Simulation summary

crystal & symmetry & case & theory & result \\
\hline
CsKNa$_{2}$Te$_{2}$ & P-3m1 & (10-10) facet, film thickness 13.9 Å & r²SCAN & ionization potential (IP) 4.1 eV \\
CaMnIrGe$_{2}$ & I-4m2 & (100) facet, film thickness 4.0 Å & PBEsol & density of electronic states g(E) within roughly 0.2 eV on either side of the Fermi level 0.651 states/eV per atom; spin polarisation of the electronic states near the Fermi level -10.97 %; maximum local spin moment 3.515 μ_B \\
MoCu & P4/mmm & - & LDA & ΔH$_{f}$ 0.2 eV atom⁻¹ \\
GeSiC$_{3}$ & Cm & tin replacing carbon (site 6 of 6), 1 in every 18 substituted & r²SCAN & substitutional energy 0.6 eV \\